| Crystal | Symmetry | Case | Method | Vacuum work function [eV] |
|---|---|---|---|---|
| (100) tetragonal HfIr2In surface | I4/mmm, No. 139 | 4.3 Å film | MS-PBEl | 4.28 |
| (001) monoclinic SrRh2As2 surface | P2_1/c, No. 14 | 4.2 Å film | PBEsol | 4.64 |